revPBE run on orthorhombic HfPtSi2 (Pmn21) finished: calculated VBM–CBM gap = 0.00 eV
SCAN run on orthorhombic In2AlAs2Sb(100) slab (Imm2), d_slab = 8.7 Å finished: CBM depth below vacuum = 3.90 eV
LDA run on HfMoN2 (P-6m2) finished: D(E) averaged from about 0.4 eV below to about 0.4 eV above E_F = 0.426 states/eV per atom
MACE-MPA-0 (machine-learned potential) run on orthorhombic TaW2 (Fmmm) finished: E_f = -0.06 eV per atom